Fe2CoMn2Ni (space group P4mm) by r²SCAN+rVV10 => V/N 12.3 Å^3/atom